DFT results

We ran HSE06 ΔSCF on r²SCAN+rVV10 geometries on a Ge atom (in GeH3; bonded to 3 H, and to O of the surface) of reacted GeH4 (split into GeH3 (on O) and H (on Ga)) on bare β-Ga2O3 (010) surface (surface coverage 0.73 nm⁻²) (remark: not checked against measurements; the surface is metastable, as it has a lower form; a 3p hole stands in for the 3d one; other products may be lower) and found that its core-level Ge 3d5/2 binding-energy shift (relative to Ge bonded to 4 H in gaseous GeH4) is 0.20 eV. We ran r²SCAN ΔSCF on r²SCAN+rVV10 geometries on a Ge atom (bonded to 4 Co of the surface) of reacted GeCl4 (split into Ge (on Co) and 4 × Cl (on Co)) on clean Co(0001) (surface coverage 1.19 nm⁻²) (remark: not checked against measurements; a 3p hole stands in for the 3d one; other products may be lower) and found that its core-level Ge 3d5/2 binding-energy shift (relative to Ge bonded to 4 Cl in gaseous GeCl4, after adding the adsorbate-free surface's work function) is -5.97 eV, its initial-state part of the Ge 3d5/2 shift (relative to Ge bonded to 4 Cl in gaseous GeCl4, after adding the adsorbate-free surface's work function) is -2.49 eV and its final-state (screening) part of the Ge 3d5/2 shift (relative to Ge bonded to 4 Cl in gaseous GeCl4, after adding the adsorbate-free surface's work function) is -3.48 eV. When a Ge atom (bonded to 2 Cl, and to 3 Cu of the surface) of intact adsorbed GeCl2 on clean Cu(111) (surface coverage 1.14 nm⁻²) is calculated with r²SCAN ΔSCF on r²SCAN+rVV10 geometries (remark: not checked against measurements; a 3p hole stands in for the 3d one; at best metastable, as a reacted form is lower), the core-level Ge 3d5/2 binding-energy shift (relative to Ge bonded to 2 Cl in gaseous GeCl2, after adding the adsorbate-free surface's work function) is -3.93 eV, the initial-state part of the Ge 3d5/2 shift (relative to Ge bonded to 2 Cl in gaseous GeCl2, after adding the adsorbate-free surface's work function) is -0.38 eV and the final-state (screening) part of the Ge 3d5/2 shift (relative to Ge bonded to 2 Cl in gaseous GeCl2, after adding the adsorbate-free surface's work function) is -3.55 eV.